{"formula": "cubic Au1 In1", "sg": "Fm-3m, No. 225", "xc": "DFT (r2SCAN)", "net spin moment [μB/atom]": 0.00}
{"formula": "Hg2Cd2TeS3", "sg": "Cmm2", "xc": "hybrid DFT (HSE06)", "calculated smallest direct gap [eV]": 0.84, "calculated band gap including spin-orbit coupling [eV]": 0.74}